Computed values

We ran MACE-MPA-0 (machine-learned potential) on CaEuGeAs2 in Cm and found that its shear modulus (Hill average) is 22.02 GPa, its Young's modulus (Hill average) is 56.96 GPa, its highest zone-centre vibration of the computed cell is 207.8 cm⁻¹, its energy of mixing from Ca2GeAs2 and Eu2GeAs2 in the Cmc21 structure is 5.502 meV/atom, its Poisson's ratio (Hill average) is 0.293 and its longitudinal speed of sound in a polycrystal is 3.715 km/s.

We ran SevenNet-l3i5 (machine-learned potential) on triclinic CsGaCl3 in P-1, No. 2 and found that its shear modulus (Hill average) is 2.92 GPa, its Young's modulus (Hill average) is 7.66 GPa, its Poisson's ratio (Hill average) is 0.310, its longitudinal speed of sound in a polycrystal is 1.994 km/s, its transverse speed of sound in a polycrystal is 1.046 km/s and its elastic Debye temperature is 103.2 K.

We ran DFT-PBEsol on monoclinic Pb4SnS4Se in Cm, No. 8 and found that its shear modulus (Hill average) is 31.58 GPa, its Young's modulus (Hill average) is 80.17 GPa, its Poisson's ratio (Hill average) is 0.269, its longitudinal speed of sound in a polycrystal is 3.668 km/s, its transverse speed of sound in a polycrystal is 2.061 km/s and its elastic Debye temperature is 231.1 K.

We ran DFT-HSE06 on tetragonal CsRbAu2S4 in P4/m, No. 83 and found that its shear modulus (Hill average) is 11.98 GPa, its Young's modulus (Hill average) is 30.80 GPa, its energy of mixing from RbAuS2 and CsAuS2 in the P4/mbm structure is 1.513 meV/atom, its Poisson's ratio (Hill average) is 0.286, its longitudinal speed of sound in a polycrystal is 2.732 km/s and its transverse speed of sound in a polycrystal is 1.496 km/s.

When rhombohedral Ti2Co3Al2 in R3m, No. 160 is calculated with PET-OMat-S (machine-learned potential), the shear modulus (Hill average) is 26.02 GPa, the Young's modulus (Hill average) is 73.05 GPa, the elastic constant C11 is 190.3 GPa, the elastic constant C12 is 75.36 GPa, the elastic constant C13 is 94.17 GPa and the elastic constant C33 is 247.2 GPa.

When Ga3Al2AsP3Sb in C2 is calculated with MACE-MPA-0+D3(BJ) (machine-learned potential), the shear modulus (Hill average) is 37.35 GPa, the Young's modulus (Hill average) is 97.23 GPa, the highest zone-centre vibration of the computed cell is 425.3 cm⁻¹, the energy of mixing from Ga3Al2P4Sb and Ga3Al2As4Sb in the Imm2 structure is 2.172 meV/atom, the Poisson's ratio (Hill average) is 0.302 and the Vickers hardness (empirical estimate) is 5.640 GPa.

We ran PET-OMat-S (machine-learned potential) on tetragonal Sc5Al3 in I4/mmm, No. 139 and found that its shear modulus (Hill average) is 38.23 GPa, its Young's modulus (Hill average) is 95.79 GPa, its elastic constant C11 is 109.4 GPa, its elastic constant C12 is 25.09 GPa, its elastic constant C13 is 57.51 GPa and its elastic constant C33 is 82.91 GPa.

When monoclinic Cd5ZnS5Te in Cm, No. 8 is calculated with DFT-PBEsol, the shear modulus (Hill average) is 17.70 GPa, the Young's modulus (Hill average) is 48.23 GPa and the Poisson's ratio (Hill average) is 0.362.

We ran PET-OMat-S (machine-learned potential) on triclinic NaCaNi4In4 in P-1, No. 2 and found that its shear modulus (Hill average) is 21.82 GPa, its Young's modulus (Hill average) is 58.18 GPa, its highest zone-centre vibration of the computed cell is 245.8 cm⁻¹, its energy of mixing from NaNi2In2 and CaNi2In2 in the C2/m structure is -0.572 meV/atom, its Poisson's ratio (Hill average) is 0.333 and its longitudinal speed of sound in a polycrystal is 3.764 km/s.

We ran MACE-MPA-0 (machine-learned potential) on orthorhombic Rh2Ni in Pmmn, No. 59 and found that its shear modulus (Hill average) is 106.5 GPa, its Young's modulus (Hill average) is 279.5 GPa, its Poisson's ratio (Hill average) is 0.313, its longitudinal speed of sound in a polycrystal is 5.953 km/s, its transverse speed of sound in a polycrystal is 3.108 km/s and its elastic Debye temperature is 437.1 K.

When KCaSbI6 in P312 is calculated with DFT-PBEsol, the shear modulus (Hill average) is 3.72 GPa, the Young's modulus (Hill average) is 9.97 GPa, the elastic constant C11 is 20.60 GPa, the elastic constant C12 is 11.99 GPa and the elastic constant C13 is 7.17 GPa.

When hexagonal HfPdIn in P-62m, No. 189 is calculated with PET-OMAD-S (machine-learned potential), the shear modulus (Hill average) is 46.19 GPa, the Young's modulus (Hill average) is 124.1 GPa, the elastic constant C11 is 207.7 GPa, the elastic constant C12 is 101.2 GPa, the elastic constant C13 is 120.5 GPa and the elastic constant C33 is 128.7 GPa.

When hexagonal TaCu2 in P6/mmm, No. 191 is calculated with EAM (force field), the shear modulus (Hill average) is 52.61 GPa, the Young's modulus (Hill average) is 140.0 GPa, the elastic constant C11 is 205.2 GPa, the elastic constant C12 is 91.20 GPa, the elastic constant C13 is 87.57 GPa and the elastic constant C33 is 315.6 GPa.

When rhombohedral Ba6MoW3O18 in R3, No. 146 is calculated with PET-OMAD-S (machine-learned potential), the shear modulus (Hill average) is 26.81 GPa, the Young's modulus (Hill average) is 71.77 GPa, the highest zone-centre vibration of the computed cell is 843.2 cm⁻¹, the energy of mixing from Ba3W2O9 and Ba3Mo2O9 in the R-3c structure is -0.460 meV/atom, the Poisson's ratio (Hill average) is 0.339 and the longitudinal speed of sound in a polycrystal is 3.914 km/s.

When orthorhombic TaNb3W3 in Cmcm, No. 63 is calculated with PET-MAD-S 1.6 (machine-learned potential), the shear modulus (Hill average) is 59.07 GPa, the Young's modulus (Hill average) is 157.6 GPa, the highest zone-centre vibration of the computed cell is 208.2 cm⁻¹, the energy of mixing from Ta4W3 and Nb4W3 in the I4/mmm structure is 0.430 meV/atom, the Poisson's ratio (Hill average) is 0.334 and the longitudinal speed of sound in a polycrystal is 4.113 km/s.

We ran SevenNet-0 (machine-learned potential) on tetragonal La4AlInO in I4mm, No. 107 and found that its shear modulus (Hill average) is 10.21 GPa, its Young's modulus (Hill average) is 28.78 GPa, its highest zone-centre vibration of the computed cell is 214.7 cm⁻¹, its energy of mixing from La4Al2O and La4In2O in the I4/mmm structure is -10.84 meV/atom, its Poisson's ratio (Hill average) is 0.409 and its longitudinal speed of sound in a polycrystal is 3.416 km/s.

We ran EAM (force field) on Fe2Co2Pd in I4/mmm and found that its shear modulus (Hill average) is 58.15 GPa, its Young's modulus (Hill average) is 157.6 GPa, its elastic constant C11 is 219.1 GPa, its elastic constant C12 is 169.6 GPa, its elastic constant C13 is 168.0 GPa and its elastic constant C33 is 193.2 GPa.

When orthorhombic NbNiSi in Pnma, No. 62 is calculated with SevenNet-l3i5 (machine-learned potential), the shear modulus (Hill average) is 81.49 GPa, the Young's modulus (Hill average) is 215.6 GPa, the Poisson's ratio (Hill average) is 0.323, the longitudinal speed of sound in a polycrystal is 6.541 km/s, the transverse speed of sound in a polycrystal is 3.345 km/s and the elastic Debye temperature is 466.7 K.

When tetragonal LiZn3Sc8Ni4 in I4/mmm, No. 139 is calculated with PET-OMat-S (machine-learned potential), the shear modulus (Hill average) is 36.25 GPa, the Young's modulus (Hill average) is 93.81 GPa, the highest zone-centre vibration of the computed cell is 368.1 cm⁻¹, the energy of mixing from LiSc2Ni and ZnSc2Ni in the P4/mmm structure is -4.124 meV/atom, the Poisson's ratio (Hill average) is 0.294 and the longitudinal speed of sound in a polycrystal is 5.116 km/s.

When orthorhombic FeOs3In12 in Amm2, No. 38 is calculated with PET-OMat-S (machine-learned potential), the shear modulus (Hill average) is 49.12 GPa, the Young's modulus (Hill average) is 124.1 GPa, the highest zone-centre vibration of the computed cell is 242.1 cm⁻¹, the energy of mixing from OsIn3 and FeIn3 in the P42/mnm structure is 3.815 meV/atom, the Poisson's ratio (Hill average) is 0.263 and the longitudinal speed of sound in a polycrystal is 4.094 km/s.

When Ti12Al3CdP2 in P-6 is calculated with PET-OMat-S (machine-learned potential), the shear modulus (Hill average) is 51.57 GPa, the Young's modulus (Hill average) is 135.0 GPa, the highest zone-centre vibration of the computed cell is 437.3 cm⁻¹, the energy of mixing from Ti6Cd2P and Ti6Al2P in the P-62m structure is 6.325 meV/atom, the Poisson's ratio (Hill average) is 0.309 and the longitudinal speed of sound in a polycrystal is 6.370 km/s.

When Ta4CoAl in P4/mcc is calculated with EAM (force field), the shear modulus (Hill average) is 46.92 GPa, the Young's modulus (Hill average) is 127.7 GPa, the elastic constant C11 is 222.2 GPa, the elastic constant C12 is 167.5 GPa, the elastic constant C13 is 114.9 GPa and the elastic constant C33 is 171.7 GPa.

We ran PET-OMAD-S (machine-learned potential) on ZrSc2Pt3Zn3 in Amm2 and found that its shear modulus (Hill average) is 39.90 GPa, its Young's modulus (Hill average) is 108.7 GPa, its highest zone-centre vibration of the computed cell is 235.7 cm⁻¹, its energy of mixing from ScPtZn and ZrPtZn in the P-62m structure is 2.188 meV/atom, its Poisson's ratio (Hill average) is 0.362 and its longitudinal speed of sound in a polycrystal is 4.189 km/s.

When cubic CaCu3Si4O12 in Im-3, No. 204 is calculated with DFT-HSE06, the shear modulus (Hill average) is 188.4 GPa, the Young's modulus (Hill average) is 461.2 GPa, the elastic constant C11 is 507.8 GPa, the elastic constant C12 is 163.9 GPa, the elastic constant C44 is 200.2 GPa and the largest spin moment on one atom is 0.758 μB.